DFT results

According to r²SCAN, tetragonal C2 Mg1(110) [P4<sub>2</sub>/mnm, no. 136] (13.9 Å film) has a γ<sub>surf</sub> of 0.8 J m⁻².
At the HSE level, tetragonal Al5 Ni2 Ru1 Ti2(110) [P4/mmm, no. 123] (8.2 Å film) (remark: doubtful: it includes the strain energy of another functional's geometry) shows a γ<sub>surf</sub> of 1.9 J m⁻².
According to PET-MAD-S 1.6 (machine-learned potential), rhombohedral At5 K4 Na1(11-20) [R-3m, no. 166] (10.0 Å film) has a γ<sub>surf</sub> of 0.2 J m⁻².
At the r²SCAN level, the (10-10) surface of CaPtSn [P-62m] (19.1 Å film) shows a γ<sub>surf</sub> of 1.0 J m⁻².
According to GGA-PBEsol, orthorhombic Al2 Au1 Mg8(001) [Immm, no. 71] (14.3 Å film) has a γ<sub>surf</sub> of 0.8 J m⁻².
According to PET-OMAD-S (machine-learned potential), tetragonal Pd1 Rh2 Sn1(100) [I4/mmm, no. 139] (8.1 Å film) has a γ<sub>surf</sub> of 1.8 J m⁻².
According to TM, tetragonal Ba1 Ir2 Sn2(101) [I4/mmm, no. 139] (4.2 Å film) (remark: doubtful: it includes the strain energy of another functional's geometry) has a γ<sub>surf</sub> of 1.1 J m⁻².
According to LDA+U, monoclinic O7 Sr2 V2(110) [C2/m, no. 12] (11.8 Å film) (remark: doubtful: it includes the strain energy of another functional's geometry) has a γ<sub>surf</sub> of 0.7 J m⁻².